{"compound": "clean Si(001)-2×1, strained by −3.0% in its plane", "system": "neutral Sn atom on Si's site, 2.22 nm² cell", "method": "r2SCAN+rVV10", "mean length of the Sn atom's bonds to the host (in the sixth atomic layer) [Å]": 2.50, "mean length of the Sn atom's bonds to the host (in the ninth atomic layer) [Å]": 2.50}
{"compound": "GaN (0001) surface, 2×2, Ga adatoms, otherwise adsorbate-free", "system": "neutral Sn atom on Ga's site, A = 1.05 nm² per surface cell", "method": "r2SCAN+rVV10", "remark": "includes a rearrangement of the surface; the polar slab has an unscreened field", "mean length of the Sn atom's bonds to the host (in an adatom's place) [Å]": 2.70}
{"compound": "clean Si(001)-2×1, with its top two layers of Ge", "system": "neutral Sn atom on Si's site, 2.36 nm² cell", "method": "r2SCAN+rVV10", "mean length of the Sn atom's bonds to the host (in the third atomic layer (between the dimer rows)) [Å]": 2.57, "mean length of the Sn atom's bonds to the host (in the fourth atomic layer (between the dimer rows)) [Å]": 2.55, "mean length of the Sn atom's bonds to the host (in the fourth atomic layer (under a dimer row)) [Å]": 2.54, "mean length of the Sn atom's bonds to the host (in the sixth atomic layer) [Å]": 2.53, "mean length of the Sn atom's bonds to the host (in the ninth atomic layer) [Å]": 2.53}